unimolecular gas-phase decomposition of MoO$_{2}$(NH$_{2}$)$_{2}$ to MoO$_{2}$(NH$_{2}$) + NH$_{2}$ / B2GP-PLYP-D3(BJ)//ωB97X-D3(BJ) (remark: not checked against measurements) / bond dissociation energy at 0 K: 3.86 eV
gas-phase electron-impact dissociative ionization e + SbOF → SbF⁺ + O + 2e / B2GP-PLYP-D3(BJ)//ωB97X-D3(BJ) (remark: not checked against measurements) / thermochemical threshold energy at 0 K: 13.33 eV
gaseous FeI⁻, anion of: iron monoiodide / ωB97M-V//ωB97X-D3(BJ) / ground-state spin multiplicity: 5
lead-doped tetragonal HfO$_{2}$ (space group P42/nmc) with Pb on 9.38% of its cation sites and compensating vacancies on 4.69% of its O sites, σ = 0, single SQS configuration, Hf$_{29}$Pb$_{3}$O$_{61}$ / DFT (PBEsol) (remark: not checked against measurements; the tetragonal cell is distorted, and is tetragonal only on average) / shortest edge of the pseudocubic cell: 5.097 Å / middle edge of the pseudocubic cell: 5.104 Å / longest edge of the pseudocubic cell: 5.160 Å
adsorbate-free Mo (110) facet, surface Mo atom (bonded to 10 Mo, and to Mo and Cl of the adsorbate; level with the adsorbate-free surface's top heavy atom; one of 3 alike) beside the adsorbed product of the step MoCl5 → MoCl4* + Cl*, adsorbed at a surface density of 0.89 × 10¹⁴ per cm² / r²SCAN+rVV10 (remark: the product may have lower forms) / shortest bond length Mo-Mo: 2.65 Å / longest bond length Mo-Mo: 3.18 Å / bond length Mo-Mo (to the adsorbate): 2.46 Å / bond length Mo-Cl (to the adsorbate): 2.52 Å
InGaZnO$_{4}$ (amorphous, quench rate = 270 K/ps), In atom (bonded to 6 O at 2.11 to 2.27 Å), defect-free quenched configuration #1 / HSE06 on r²SCAN geometries (remark: such values missed their lab check, which had only other elements; a learned potential made the glass) / quadrupole coupling C_Q of ¹¹⁵In: 284 MHz
reaction Ti(N(CH3)2)2Cl2* + Al(N(CH3)2)2* → Al(N(CH3)2)2Cl* + Ti(N(CH3)2)2Cl* on Al-terminated Al3Ti(110) / rev-vdW-DF2 / Ti-Cl distance in the transition state (breaking bond): 2.84 Å / Cl-Al distance in the transition state (forming bond): 2.87 Å / magnitude of the transition state's imaginary frequency (rigid slab): 83 cm-1 / zero-point correction to the forward barrier: -0.03 eV
bare W(110), tetrakis(dimethylamido)hafnium adsorbed on a full inhibitor layer of 1,2,4-triazole (bound by triazole → C2H3N3*; 2.7 per nm²), less one molecule per cell,, 1.48 nm² cell / r²SCAN+rVV10 (remark: not checked against measurements) / molecular adsorption energy (negative if bound): -2.05 eV
beta-Si$_{3}$N$_{4}$ (space group P6$_{3}$/m), boron-silicon pair (B$_{Si}$–Si$_{N}$), C1 geometry, q = +1 / PBEsol at r²SCAN's lattice / mean distance from B to 3 N neighbours (for the defect's B): 1.523 Å
H-passivated 4H-SiC(0001) with one H atom per top-layer Si, MoO2Cl2 adsorbed, at a gas pressure of 10 Pa, in a 0.98 nm² simulation cell / transition-state theory on optB88-vdW//r²SCAN+rVV10 (remark: not checked against measurements; on the hexagonally stacked one of this polytype's two terraces) / log10 of the equilibrium fractional coverage by the intact molecule, ignoring reactions (250 °C): -9.3
methyl-terminated amorphous SiO$_{2}$ with residual OH (2.8 Si-CH$_{3}$ and 1.4 OH per nm²), a model of SiOCH, reaction Hthd → thd* + H* (by O-H scission, opening one of the surface's Si-O bonds; Hthd = 2,2,6,6-tetramethyl-3,5-heptanedione (enol)), 1.45 nm² surface unit cell / ωB97M-V//r²SCAN+rVV10 (remark: r2SCAN+rVV10 missed its lab check on barriers; one patch of a glass that a learned potential made; the slab may have a lower form) / activation barrier (from the adsorbed state): 1.45 eV / transition-state energy (relative to the separated reactants): 0.30 eV
monoclinic ZrO2 (space group P21/c), Mo on Zr's site, net spin 1 μB at charge +1 and 2 μB at charge 0 / DD-r²SCAN (remark: from an extrapolated curve; such barriers missed their lab check, and real ones can be far lower) / classical capture barrier from the configuration-coordinate curves (electron capture at charge +1): 0.95 eV